Computed values

When CuO(hfac) on Cu(111) (hfac: hexafluoroacetylacetonate) is calculated with rev-vdW-DF2, the adsorbate net charge from Bader charge analysis is -1.03 e, the Δφ on adsorption at 1.41 nm² per adsorbate is 0.32 eV and the wavenumber of the stiffest harmonic adsorbate mode is 3136 cm^-1. When TiCl₄ on the GaN(0001) surface with 3/4 ML OH and 1/4 ML H₂O on the top Ga atoms (coverage 0.95 × 10¹⁴ cm⁻², molecular state) is calculated with r²SCAN+rVV10 (remark: partly dissociated, with a bond stretched by over 18%; the slab has an unscreened polarization field; the surface is metastable, as it has a lower form; a bond of the surface opens), the Q_Bader(adsorbate), net is -0.34 e and the VL shift upon adsorption is 0.94 eV. We ran r²SCAN+rVV10 on SiH₂ adsorbate on a hydroxylated α-Al₂O₃(0001) surface with a bridging OH coverage of 15.3 per nm² (coverage 0.73 × 10¹⁴ cm⁻², molecular state) and found that its Q_Bader(adsorbate), net is 0.08 e and its VL shift upon adsorption is 0.74 eV. When MoO surface species on a Mo₅Si₃(110) slab with silicon termination is calculated with rev-vdW-DF2, the adsorbate net charge from Bader charge analysis is 0.20 e, the Δφ on adsorption at 1.01 nm² per adsorbate is 0.60 eV and the wavenumber of the stiffest harmonic adsorbate mode is 943 cm^-1. When Al(CH₃CH(CH₂)CH₃)(CH₃) on the Al-terminated Al₃Ti(110) surface is calculated with rev-vdW-DF2 (remark: some starts fell apart, so it may be short-lived), the adsorbate net charge from Bader charge analysis is -0.09 e, the Δφ on adsorption at 1.4 nm² per adsorbate is 0.02 eV and the wavenumber of the stiffest harmonic adsorbate mode is 3000 cm^-1. When SiHI adsorbed on Mo(110) is calculated with rev-vdW-DF2 (remark: some starts fell apart, so it may be short-lived), the adsorbate net charge from Bader charge analysis is -0.49 e, the Δφ on adsorption at 1.12 nm² per adsorbate is 0.15 eV and the wavenumber of the stiffest harmonic adsorbate mode is 1502 cm^-1. We ran r²SCAN+rVV10 on adsorbed MoF₆ on bare Ru(0001) (coverage 0.99 × 10¹⁴ cm⁻², molecular state) (remark: at best metastable, as a reacted form is lower in r2SCAN+rVV10) and found that its Q_Bader(adsorbate), net is -1.46 e and its ΔWF on adsorption is 0.99 eV. We ran r²SCAN+rVV10 on adsorbed HCl on hydroxylated bixbyite-type In₂O₃(111), 3.4 bridging OH/nm² (coverage 0.56 × 10¹⁴ cm⁻², molecular state) (remark: at best metastable, as a reacted form is lower in r2SCAN+rVV10) and found that its Q_Bader(adsorbate), net is -0.01 e and its VL shift upon adsorption is -0.19 eV. We ran rev-vdW-DF2 on the cyclo-CCCH₂CHCCCHCH adsorption structure on IrAl(110) with Al/Ir surface termination and found that its adsorbate net charge from Bader charge analysis is -1.82 e, its Δφ on adsorption at 1.02 nm² per adsorbate is -0.93 eV and its wavenumber of the stiffest harmonic adsorbate mode is 3083 cm^-1. We ran r²SCAN+rVV10 on HF on an initially clean (110) surface of GaAs (coverage 0.74 × 10¹⁴ cm⁻², molecular state) and found that its Q_Bader(adsorbate), net is -0.08 e and its VL shift upon adsorption is 0.03 eV. We ran r²SCAN+rVV10 on SiMe3(OH) adsorbed on hydroxylated anatase TiO2(001), with 4.7 terminal OH per nm² (coverage 0.78 × 10¹⁴ cm⁻², molecular state) (remark: the real surface's reconstruction is left out) and found that its Q_Bader(adsorbate), net is 0.04 e and its VL shift upon adsorption is -0.22 eV. When AlMe3 adsorbed on Si(111), with one CH3 on each top Si atom (coverage 0.87 × 10¹⁴ cm⁻², molecular state) is calculated with r²SCAN+rVV10, the Q_Bader(adsorbate), net is -0.01 e and the VL shift upon adsorption is 0.25 eV.